Calculated properties

## Cl-passivated Ge(100)-(2×1), one Cl per dimer atom, with 12.5 O per nm² adsorbed, 1.28 nm² slab cell
rev-vdW-DF2//r²SCAN+rVV10 results
remark: a rebuilt layer, which a real surface needn't reach; r2SCAN+rVV10 missed its lab check on level shifts
shift of the vacuum level from the unmodified surface (against the potential deep in the slab): -0.12 eV

## hydroxylated m-ZrO2 (001) surface, bridging OH density 7.5 nm⁻², following replacement of 1.9 OH nm⁻² by Cl, 1.07 nm² slab cell
RPBE//r²SCAN+rVV10 results
shift of the vacuum level from the unmodified surface (against the potential deep in the slab): 0.64 eV

## H-terminated 4H-SiC(000-1) (one H per top C) with 6.1 H per nm² replaced by Br, 0.98 nm² slab cell
rev-vdW-DF2//r²SCAN+rVV10 results
remark: on the hexagonally stacked one of this polytype's two terraces; r2SCAN+rVV10 missed its lab check on level shifts
shift of the vacuum level from the unmodified surface (against the potential deep in the slab): 1.53 eV

## F-covered Si(111) at 15.6 F atoms/nm², starting from the clean (2×2) reconstruction with adatoms and rest atoms, 1.53 nm² slab cell
r²SCAN+rVV10 results
remark: a rebuilt layer, which a real surface needn't reach; this method missed its lab check on level shifts
shift of the vacuum level from the unmodified surface (against the potential deep in the slab): 1.20 eV

## initially clean amorphous Al2O3 with 9.9 O atoms per nm² replaced by S, 1.11 nm² slab cell
RPBE//r²SCAN+rVV10 results
remark: a rebuilt layer, which a real surface needn't reach; one patch of a glass that a learned potential made; the slab may be too thin
shift of the vacuum level from the unmodified surface (against the potential deep in the slab): 1.84 eV

## rearranged NH2/NH-terminated amorphous Si3N4 after replacement of 0.9 NH2/nm² with Br, 1.16 nm² slab cell
HSE06//r²SCAN+rVV10 results
remark: one patch of a glass that a learned potential made; the starting surface has a lower form
shift of the vacuum level from the unmodified surface (against the potential deep in the slab): 0.24 eV

## HCl-loaded (4.1 per nm²) GaN(10-10) with one NH2 bound to each top Ga and one H bound to each top N, 0.99 nm² slab cell
r²SCAN+rVV10 results
shift of the vacuum level from the unmodified surface (against the potential deep in the slab): 2.46 eV